When a surface O atom (bonded to Si, and to Si of the adsorbate; 0.3 Å below the adsorbate-free surface's top heavy atom) beside the adsorbed product of the step O-SiMe(OMe)2* + O3 → O-Si(OMe)2(OOOMe)* (earlier: SiMe(OMe)3 binds at O-H and loses OMe as MeOH) on α-cristobalite SiO2(101) with 4.9 single silanols per nm² (coverage 0.61 per nm²) is calculated with r2SCAN ΔSCF on r2SCAN+rVV10 geometries (remark: its lab check passed, but had no case like this; the product may have lower forms), the O 1s binding energy (referenced to the vacuum level of the adsorbate-free surface, calibrated to one measured line) is 538.28 eV, the ΔBE(O 1s) vs. the substrate peak is 0.31 eV, the O 1s BE shift from the substrate line (initial-state part only) is 0.28 eV and the final-state component of the O 1s CLS (referenced to the substrate line) is 0.03 eV.